DFT results

O$_6$PuRb$_2$Tl$_3$ (No. 12) by r2SCAN shifted to the HSE06 gap => calculated onset above band gap 0.40 eV, onset of direct absorption at 10 per μm 3.23 eV, direct absorption at 589 nm 0.014 per μm, efficiency of an ideal solar cell 0.5 μm thick by direct absorption 12.1 %
B$_4$ErW (No. 55) by HSE06 hybrid DFT (remark: 4f levels left out) => calculated least direct gap 0.56 eV, calculated band gap with spin-orbit coupling 0.44 eV, calculated least direct gap with spin-orbit coupling 0.57 eV
CsLaCdPo3 (Cmcm) by r2SCAN+rVV10 => energy of formation -1.15 eV/atom
Pd$_3$Rb$_2$S$_4$ (No. 70) by r2SCAN meta-GGA => elastic constant (C11) 60.2 GPa, elastic constant (C12) 35.7 GPa, elastic constant (C13) 13.7 GPa, elastic constant (C22) 57.7 GPa, elastic constant (C23) 12.3 GPa, elastic constant (C33) 26.9 GPa
Fe$_3$IrP$_2$ (No. 26) by r2SCAN meta-GGA => states at Fermi level with spin-orbit coupling 0.22 per eV per atom, cohesive energy with spin-orbit coupling 4.79 eV/atom
BiCuSbSr (No. 129) by r2SCAN+rVV10 => absorption of a small sphere in water (400 to 700 nm) 24 μm²/μm³, absorption of a small sphere in water (700 to 1350 nm) 5.1 μm²/μm³
CsCuF$_6$Ge (No. 5) by r2SCAN shifted to the HSE06 gap => onset of direct absorption at 1 per μm 4.19 eV, calculated onset above band gap 0.55 eV, onset of direct absorption at 10 per μm 7.63 eV, direct absorption at 589 nm 0.00 per μm, efficiency of an ideal solar cell 0.5 μm thick by direct absorption 0.1 %
Ga$_2$GeMgN$_4$ (No. 121) by HSE06 hybrid DFT => calculated band gap 3.43 eV
Br$_6$Li$_2$NaV (No. 146) by HSE06 hybrid DFT => sizes of the largest moments within atomic spheres (V) 1.85 μB
Al$_2$GaHf$_3$Ir$_2$Ni (No. 38) by r2SCAN meta-GGA => field gradient Vzz (Ni) 3.72 ×10²¹ V/m², field gradient's asymmetry (Ni) 0.36, quadrupole coupling size (Ni) 14.6 MHz, highest NQR line (Ni) 7.43 MHz, field gradient Vzz (Ga) 4.24 ×10²¹ V/m², field gradient's asymmetry (Ga) 0.52
Pd8SbP2 (C2/m) by r2SCAN meta-GGA => mean Bader charge (Pd) -0.09 e, mean Bader charge (Sb) 0.55 e, mean Bader charge (P) 0.08 e
Eu$_3$O$_{12}$Sb$_5$ (No. 217) by r2SCAN meta-GGA => effective density of valence states at 300 K 6e+20 per cm³, distance to the next valence band of its spin 0.00 eV, distance to the valence top of the other spin 0.13 eV